PBEsol on HSE06 geometries predicts that an Al dopant on a Mg site complexed with a vacant Mg site in magnesium oxide (charge 0, spin 1/2, about Cs symmetry, nucleus: Mg with 6 O at 2.04 to 2.14 Å, 2.14 Å from the atom with the most spin, mean of 2 alike) (remark: HSE06, which gave the structure, may spread the hole too far; its structure isn't quite that of the measured centre; the isotropic part lacks core polarization) has an A_iso(²⁵Mg) of 1.67 MHz and a ²⁵Mg axial hyperfine parameter b (A∥ = a + 2b) of -0.12 MHz.